First-principles data

Formula	Space group	Case	Method	Interstitial potassium storage capacity [mAh/g]
NaWF6	#12	element: K	derived from the filling of voids (a learned potential's choice of filling)	74